ωB97M-V/C-PCM//B3LYP-D4 with no outer waters run on the aqueous equilibrium [AlF3(H2O)3] + F⁻ ⇌ [AlF4(H2O)2]⁻ + H2O (remark: the same calculation in ωB97M-V/SMD missed its lab check) finished: log₁₀ K_bind (25 °C) = 16.1